1. SrCa3Rh (P-1), (001)-oriented surface, 7.0 Å thin film: r2SCAN+SOC N(E) within ~0.2 eV of E_F 0.706 states/eV per atom
2. In2AlAs2Sb (I-4m2): PBEsol (remark: without LO-TO splitting) highest phonon wavenumber at q = 0 (without LO–TO splitting) 323 cm-1
3. NiSeS (P213), (001) surface, 11.3 Å film: HISS VBM depth below vacuum 5.24 eV
4. BaMn2Bi2 (I4/mmm), (100)-oriented surface, 4.5 Å thin film: HSE12 (remark: not the ground state; doubtful) work function 3.61 eV
5. hexagonal delafossite ScCuO2, Y_Sc defect, 1-in-8 replacement: HSE06 calculated maximum gap around the Fermi energy 3.623 eV, calculated energy separation between the highest filled and lowest empty states 3.623 eV [lab value: undoped ScCuO2 (phase not stated): optical gap 3.3 eV]
6. YPd3AuB (P-31m), B_i⁰ defect, supercell of 36 atoms: r2SCAN N(E) within ~0.4 eV of E_F 0.378 states/eV per atom
7. La3NTeSe (P21/m), (010)-oriented surface, 6.3 Å thin film: r2SCAN calculated E_g 0.00 eV
8. FePt5 (P-62m), (10-10)-oriented surface, 4.1 Å thin film: PBEsol (remark: doubtful) spin polarization near the Fermi level -23.07 %
9. Y3Zn2Si4 (C2/m), (001)-oriented surface, 15.7 Å thin film: vdW-DF2 N(E) within ~0.2 eV of E_F 0.373 states/eV per atom
10. V5Al3 (I-4m2), (100)-oriented surface, 7.4 Å thin film: r2SCAN work function 4.51 eV
11. TiPt7 (C2/m), Ta_Ti defect, 1-in-4 replacement: PBEsol N(E) within ~0.4 eV of E_F 0.822 states/eV per atom
12. Sc2CoGa, (110) film, roughly 9 Å in thickness, outermost Ga sites occupied by Ru: r2SCAN (remark: doubtful) maximum local spin moment 1.441 μB